crystal & system & method & remark & shortest S-H bond distance [Å] & d$_{max}$(S–H) [Å] & bond length between adsorbate S and surface Al [Å] & H···O distance of the donated hydrogen bond [Å] & z − z(top heavy atom of the adsorbate-free surface) [Å] \\
\hline
bare amorphous Al2O3 & S atom (bonded to 2 H, and to Al of the surface; donating an H bond to O) of intact adsorbed H2S, coverage 0.90 per nm² & r²SCAN+rVV10 & one small patch, and a learned potential made the glass; at best metastable, as a reacted form is lower & 1.35 & 1.36 & 2.48 & 2.24 & 1.8 \\